Computed values

HSEsol predicts that BaB2Se6 (Cmce) has a computed VBM–CBM gap of 2.6 eV. r2SCAN+rVV10 predicts that Bi3AgMnCa3 (Cc) has an average volume per atom of 28 Å^3/atom. r2SCAN+rVV10 predicts that MnLaSbN (P4/nmm) has a density of 6.20 g/cm3, an energy relative to the most stable decomposition products of 309 meV atom⁻¹, a cohesive energy of the solid of 4.60 eV per atom and a density of states at the Fermi level of 0.67 per eV per atom. r2SCAN gives Mn2BaSi2 (I4/mmm) an average volume per atom of 21 Å^3/atom. r2SCAN gives AgLiO2 (C2/m) a computed E_g^dir of 1.23 eV. HSEsol gives LiScSe2 (P-3m1) a computed E_g^dir of 2.90 eV and a density of 4.36 g/cm3. r2SCAN gives La3BiO6 (P3m1) a density of 7.40 g/cm3, an energy relative to the most stable decomposition products of 46 meV atom⁻¹ and a cohesive energy of the solid of 6.16 eV per atom. r2SCAN+U gives Mo2Fe2O10H3 (P-1) an average volume per atom of 12 Å^3/atom.